First-principles data

OFR2 gives 2H-stannic sulfide a bulk modulus B0 of 28 GPa. Measurements on it find a bulk modulus of 29 GPa (berndtite, single crystal, isothermal, linear P-V fit to 5 GPa, static compression).

OFR2 gives chalcopyrite copper thiogallate [I-42d] a bulk modulus B0 of 86 GPa. Measurements on it find a bulk modulus of 96 GPa (chalcopyrite).